Computed values

Within PW91, B2 PbTe is found to have a DOS near EF (about ±0.2 eV) of 0.602 states/eV per atom and a mean magnitude of the group velocity on the Fermi surface of 5.971 10⁵ m/s.
MoN3W2 (space group Amm2, no. 38) was studied in DFT (PBE), where its DOS near EF (about ±0.2 eV) equals 0.535 states/eV per atom.